Calculated properties

[r²SCAN] (001) PdSn4 surface in Ccce, 13.1 Å film (remark: doubtful): electronic density of states near the Fermi level (within about 0.2 eV) = 0.465 states/eV per atom
[rVV10] CuCrBr4 in P2/m: electronic density of states near the Fermi level (within about 0.2 eV) = 0.466 states/eV per atom, spin polarization near the Fermi level = 87.30 %, largest atomic spin magnetic moment = 2.869 Bohr magnetons
[GGA-PBE] (110) RuCoAl2 surface in P4/mmm, 4.1 Å film: electronic density of states near the Fermi level (within about 0.2 eV) = 1.489 states/eV per atom
[GGA-PBEsol] AlCu in P4/mmm: electronic density of states near the Fermi level (within about 0.2 eV) = 0.329 states/eV per atom, average Fermi velocity = 9.478 10⁵ m/s
[GGA-PBE] InBi, (100)-oriented film, about 12 Å thick, with As for the outermost Bi (remark: doubtful): electronic density of states near the Fermi level (within about 0.2 eV) = 0.288 states/eV per atom
[GGA-PBE] D0c Pt3Al: electronic density of states near the Fermi level (within about 0.2 eV) = 0.491 states/eV per atom
[GGA-PBE] (100) Cu2CoO3 surface in Pmmn, 5.7 Å film (remark: not the ground state): electronic density of states near the Fermi level (within about 0.2 eV) = 0.665 states/eV per atom, spin polarization near the Fermi level = -1.57 %, largest atomic spin magnetic moment = 1.903 Bohr magnetons
[r²SCAN] (10-10) NiAs-type NiBi surface, 3.6 Å film: electronic density of states near the Fermi level (within about 0.2 eV) = 1.210 states/eV per atom
[LDA] NbMoN2 in P-6m2: electronic density of states near the Fermi level (within about 0.2 eV) = 0.465 states/eV per atom, average Fermi velocity = 3.800 10⁵ m/s
[GGA-PBE] (10-11) trigonal GeSb2Te4 surface, 3.7 Å film (remark: doubtful): electronic density of states near the Fermi level (within about 0.2 eV) = 0.517 states/eV per atom
[vdW-DF-C09] (010) GeSi2C2Sn surface in Cm, 5.1 Å film: electronic density of states near the Fermi level (within about 0.2 eV) = 0.401 states/eV per atom
[GGA-PBE] (110) double perovskite Ba2CaOsO6 surface, 9.0 Å film (remark: doubtful): electronic density of states near the Fermi level (within about 0.2 eV) = 0.226 states/eV per atom, spin polarization near the Fermi level = 88.70 %, largest atomic spin magnetic moment = 1.048 Bohr magnetons